First-principles data

- Ti3CoNi4Si4 (Pm): DFT (PBE) mean density of states in a window of roughly ±0.4 eV centred on EF 0.738 states/eV per atom
- CdZn5Se6 (cadmium zinc selenide) (P3m1): DFT (PBEsol) a 4.024 Å, c-axis length 19.96 Å, theoretical density 5.417 g/cm³, mean nearest-neighbour distance 2.456 Å